DFT results

revPBE0 run on Zn2HgPbSe4 [P3m1, #156] finished: calculated smallest direct gap = 2.454 eV
M06-2X run on BiAlTe [Pnma, #62], fixed InBiTe cell finished: calculated smallest direct gap = 3.150 eV
AM05 run on Sc2S2Te [Immm, #71] finished: calculated smallest direct gap = 1.085 eV
r2SCAN meta-GGA run on ordered Ga0.25Al0.75P0.5Sb0.5 [Amm2, #38], -3% uniaxial strain parallel to [001] finished: calculated smallest direct gap = 0.832 eV